Computed values

1. trigonal Ni₅Pd (P3̄m1): r2SCAN+rVV10 net magnetization 0.68 μB per atom
2. orthorhombic Ni₄Co₅Mn (Pmmm): r²SCAN net magnetization 1.60 μB per atom
3. trigonal Fe₃LaCaSrO₉ (P3m1): vdW-DF-C09 net magnetization 0.65 μB per atom
4. hexagonal CoZrC(101̄0) (P6̄2m), 15.4 Å thick: GGA-PBEsol net magnetization 0.13 μB per atom